Calculated properties

## Zr6TaIn3C6Bi2 [No. 156]
r²SCAN+rVV10 results
magnetic moment per atom: 0.00 Bohr magnetons per atom

## PtRhSe2ICl [P-1]
rev-vdW-DF2 results
magnetic moment per atom: 0.00 Bohr magnetons per atom

## Hf6C5As2 [No. 166]
r²SCAN+rVV10 results
magnetic moment per atom: 0.00 Bohr magnetons per atom

## V3O7 [No. 15]
r²SCAN+rVV10 results
remark: the magnetic order is undecided
magnetic moment per atom: 0.10 Bohr magnetons per atom

## Sc3Mo8N16 [No. 10]
DFT (r2SCAN) results
magnetic moment per atom: 0.00 Bohr magnetons per atom

## CsPt5Ga8 [No. 127]
DFT (r2SCAN) results
magnetic moment per atom: 0.00 Bohr magnetons per atom

## FeTiTe [F-43m]
DFT (r2SCAN) results
magnetic moment per atom: 0.00 Bohr magnetons per atom

## KBaAgSnTe4 [I222]
DFT (r2SCAN) results
magnetic moment per atom: 0.00 Bohr magnetons per atom

## Sr2MgSe3 [Cmc21]
r²SCAN+rVV10 results
magnetic moment per atom: 0.00 Bohr magnetons per atom

## La5Pt2Bi3Sb2 [No. 164]
r²SCAN+D4 results
magnetic moment per atom: 0.00 Bohr magnetons per atom

## Li2HfBr6 [P-31m]
HSE06+D3 results
magnetic moment per atom: 0.00 Bohr magnetons per atom

## MgPdAl [Pnma]
DFT (r2SCAN) results
magnetic moment per atom: 0.00 Bohr magnetons per atom

## Hf5Ta2C6O2 [No. 164]
DFT (PBEsol) results
magnetic moment per atom: 0.00 Bohr magnetons per atom

## CdZn3Te4 [No. 121]
DFT (r2SCAN) results
magnetic moment per atom: 0.00 Bohr magnetons per atom

## VBO4 [No. 82]
r²SCAN+U results
magnetic moment per atom: 0.00 Bohr magnetons per atom

## NiCoCrNbO6 [R-3]
r²SCAN+rVV10 results
remark: the magnetic order is undecided
magnetic moment per atom: 0.40 Bohr magnetons per atom

## YCdAsSe [No. 156]
r²SCAN+rVV10 results
magnetic moment per atom: 0.00 Bohr magnetons per atom

## Ta2S [P4/nmm]
r²SCAN+rVV10 results
magnetic moment per atom: 0.00 Bohr magnetons per atom

## Pd2B [No. 164]
DFT (r2SCAN) results
magnetic moment per atom: 0.00 Bohr magnetons per atom

## AgAlSnSe4 [I-4]
hybrid DFT (HSE06) results
magnetic moment per atom: 0.00 Bohr magnetons per atom

## HfNi3 [Pm-3m]
DFT (r2SCAN) results
magnetic moment per atom: 0.00 Bohr magnetons per atom

## Ce3Ge2Si [No. 63]
DFT (r2SCAN) results
magnetic moment per atom: 0.00 Bohr magnetons per atom

## BiGaF8 [No. 12]
r²SCAN+rVV10 results
magnetic moment per atom: 0.00 Bohr magnetons per atom

## half-Heusler TiCoSb
DFT (r2SCAN) results
magnetic moment per atom: 0.00 Bohr magnetons per atom